{"formula": "CuZn2AlS4", "sg": "I-42m", "case": "temperature: 300", "xc": "HSE06", "κL along c at 300 K (HSE06, phonon BTE) [W m⁻¹ K⁻¹]": 11.52}
{"formula": "Al2Ca5Sb6", "sg": "Pbam", "case": "(041) slab", "xc": "r2SCAN+rVV10", "work function Φ [eV]": 4.24}
{"formula": "La4Ti3O12", "sg": "R-3", "xc": "r2SCAN", "lattice thermal conductivity along the most conductive direction at 300 K (r2SCAN) [W m⁻¹ K⁻¹]": 2.88}
{"formula": "GeO6Te2", "sg": "P2_1/c", "xc": "Boltzmann equation in r2SCAN", "relative coherence contribution to the lattice thermal conductivity at 300 K (BTE, r2SCAN) [%]": 2.74, "anisotropy factor κ_lat(max)/κ_lat(min) at T = 300 K from the BTE with the r2SCAN meta-GGA": 2.48, "κ_lat along the lowest-conductivity axis (T = 300 K, BTE, r²SCAN) [W m⁻¹ K⁻¹]": 4.55, "mean ratio of phonon line width to phonon frequency at 300 K (DFT-BTE, r2SCAN) [%]": 1.31, "lattice thermal conductivity (κxx + κyy + κzz)/3 at 300 K in r2SCAN [W m⁻¹ K⁻¹]": 7.35}
{"formula": "Cd3In3Sc2", "sg": "Pmmm", "xc": "r2SCAN", "plasma energy ħω_p (r2SCAN) [eV]": 5.05, "ρ(300 K) for 8 nm × 8 nm wire from r2SCAN [μΩ cm]": 29.5, "ρph(77 K) from Ziman's formula with r2SCAN [μΩ cm]": 2.44, "electron mean free time in the Drude model at 300 K [fs]": 14.2, "phonon-limited temperature coefficient of resistivity α (r2SCAN, 300 K) [% per K]": 0.353, "r2SCAN electrical resistivity anisotropy ratio (max/min)": 1.03}
{"formula": "CsHgTl4", "sg": "P-6m2", "xc": "Meep, on r2SCAN", "image contrast of the mask's dense lines [%]": 95.6, "reticle-induced offset in best focus between two pitches [nm]": 17.7}
{"formula": "GeTe4Zn2", "sg": "I-42m", "xc": "HSE06", "calculated direct gap Eg^dir [eV]": 1.81, "crystal density [g/cc]": 5.40, "decomposition energy (negative if stable) [meV atom⁻¹]": 20}
{"formula": "As2O8SrTi", "sg": "C2/m", "xc": "HSE06, on the structure from r2SCAN", "high-frequency dielectric constant (HSE06)": 3.33}